LaRuGe in P4/nmm | MACE-MPA-0 (machine-learned potential) | G_Hill: 40.11 GPa | Hill-averaged Young's modulus: 98.35 GPa | c11: 157.4 GPa | c12: 60.09 GPa | c13: 27.99 GPa | c33: 62.09 GPa
ZnMgC in R-3m, superlattice with 4/4 periodicity | DFT (PBEsol) | G_Hill: 81.76 GPa | Hill-averaged Young's modulus: 198.5 GPa | Voigt-Reuss-Hill Poisson ratio ν_VRH: 0.214 | longitudinal wave velocity of the polycrystalline aggregate: 6.983 km s⁻¹ | speed of sound (shear waves, polycrystal): 4.213 km s⁻¹ | Debye temperature from elastic constants: 602.1 K
Lu2La2SiGeO in P4/mmm, superlattice with 2/2 periodicity | SevenNet-l3i5 (machine-learned potential) | G_Hill: 33.18 GPa | Hill-averaged Young's modulus: 89.09 GPa | Voigt-Reuss-Hill Poisson ratio ν_VRH: 0.342 | longitudinal wave velocity of the polycrystalline aggregate: 4.266 km s⁻¹ | speed of sound (shear waves, polycrystal): 2.088 km s⁻¹ | Debye temperature from elastic constants: 244.8 K
Cu2Co in Cmcm | MACE-MPA-0 (machine-learned potential) | G_Hill: 53.53 GPa | Hill-averaged Young's modulus: 143.0 GPa | highest Γ-point phonon frequency of the simulation cell: 239.8 cm-1 | Voigt-Reuss-Hill Poisson ratio ν_VRH: 0.335 | longitudinal wave velocity of the polycrystalline aggregate: 4.944 km s⁻¹ | speed of sound (shear waves, polycrystal): 2.461 km s⁻¹
Ce3CaS4 in Cmmm | PET-OMat-S (machine-learned potential) | G_Hill: 41.86 GPa | Hill-averaged Young's modulus: 104.0 GPa | highest Γ-point phonon frequency of the simulation cell: 267.2 cm-1 | Voigt-Reuss-Hill Poisson ratio ν_VRH: 0.242 | longitudinal wave velocity of the polycrystalline aggregate: 4.835 km s⁻¹ | speed of sound (shear waves, polycrystal): 2.820 km s⁻¹
PdCoGe2 in Pmc2_1, superlattice with 1/1 periodicity | PET-OMat-S (machine-learned potential) | G_Hill: 54.12 GPa | Hill-averaged Young's modulus: 143.5 GPa | highest Γ-point phonon frequency of the simulation cell: 271.9 cm-1 | Voigt-Reuss-Hill Poisson ratio ν_VRH: 0.326 | longitudinal wave velocity of the polycrystalline aggregate: 4.906 km s⁻¹ | speed of sound (shear waves, polycrystal): 2.494 km s⁻¹
Ir6NbTa in P-6m2, superlattice with 1/1 periodicity | PET-OMat-S (machine-learned potential) | G_Hill: 168.6 GPa | Hill-averaged Young's modulus: 428.2 GPa | highest Γ-point phonon frequency of the simulation cell: 203.7 cm-1 | Voigt-Reuss-Hill Poisson ratio ν_VRH: 0.270 | longitudinal wave velocity of the polycrystalline aggregate: 5.231 km s⁻¹ | speed of sound (shear waves, polycrystal): 2.936 km s⁻¹
Pb4SrBa in P2/m, superlattice with 1/1 periodicity | PET-OMAD-S (machine-learned potential) (remark: doubtful: it relaxed to a cell whose proportions differ from the given one's by over 8%) | G_Hill: 12.11 GPa | Hill-averaged Young's modulus: 31.96 GPa | Voigt-Reuss-Hill Poisson ratio ν_VRH: 0.320 | longitudinal wave velocity of the polycrystalline aggregate: 2.346 km s⁻¹ | speed of sound (shear waves, polycrystal): 1.208 km s⁻¹ | Debye temperature from elastic constants: 123.0 K
PtAuAl in Cmmm, 1 + 1 superlattice | DFT (PBEsol) (remark: doubtful: it relaxed to a cell whose proportions differ from the given one's by over 8%) | G_Hill: 38.38 GPa | Hill-averaged Young's modulus: 107.5 GPa | Voigt-Reuss-Hill Poisson ratio ν_VRH: 0.401 | longitudinal wave velocity of the polycrystalline aggregate: 3.924 km s⁻¹ | speed of sound (shear waves, polycrystal): 1.597 km s⁻¹ | Debye temperature from elastic constants: 216.3 K
TaTiCo2Pt2Al2 in Pmm2, 1 + 1 superlattice | MACE-MPA-0 (machine-learned potential) | G_Hill: 67.00 GPa | Hill-averaged Young's modulus: 181.1 GPa | highest Γ-point phonon frequency of the simulation cell: 340.8 cm-1 | Voigt-Reuss-Hill Poisson ratio ν_VRH: 0.351 | longitudinal wave velocity of the polycrystalline aggregate: 5.016 km s⁻¹ | speed of sound (shear waves, polycrystal): 2.403 km s⁻¹
Co4AlNb in F-43m, superlattice with 1/1 periodicity | PET-OMat-S (machine-learned potential) | G_Hill: 71.06 GPa | Hill-averaged Young's modulus: 191.1 GPa | highest Γ-point phonon frequency of the simulation cell: 386.1 cm-1 | Voigt-Reuss-Hill Poisson ratio ν_VRH: 0.345 | longitudinal wave velocity of the polycrystalline aggregate: 6.091 km s⁻¹ | speed of sound (shear waves, polycrystal): 2.966 km s⁻¹
AuCuTi in P6/mmm, superlattice with 1/1 periodicity | EAM (force field) | G_Hill: 23.19 GPa | Hill-averaged Young's modulus: 65.28 GPa | c11: 169.3 GPa | c12: 106.5 GPa | c13: 70.92 GPa | c33: 221.1 GPa
Cu6PdLi in P4/mmm, superlattice with 1/1 periodicity | MACE-MPA-0 (machine-learned potential) | G_Hill: 45.42 GPa | Hill-averaged Young's modulus: 120.3 GPa | Voigt-Reuss-Hill Poisson ratio ν_VRH: 0.325 | longitudinal wave velocity of the polycrystalline aggregate: 4.633 km s⁻¹ | speed of sound (shear waves, polycrystal): 2.361 km s⁻¹ | Debye temperature from elastic constants: 338.5 K
MgCaCs2Sb2 in P-4m2 | PET-OMat-S (machine-learned potential) | G_Hill: 11.03 GPa | Hill-averaged Young's modulus: 27.29 GPa | c11: 39.49 GPa | c12: 8.15 GPa | c13: 9.96 GPa | c33: 23.81 GPa
MgBaPH in P3m1 | PET-OMat-S (machine-learned potential) | G_Hill: 26.05 GPa | Hill-averaged Young's modulus: 63.87 GPa | c11: 96.84 GPa | c12: 43.16 GPa | c13: 21.17 GPa | c33: 36.81 GPa
WFe3Zr2 in R-3m | PET-OMat-S (machine-learned potential) | G_Hill: 60.73 GPa | Hill-averaged Young's modulus: 161.6 GPa | c11: 257.4 GPa | c12: 115.2 GPa | c13: 108.8 GPa | c33: 248.2 GPa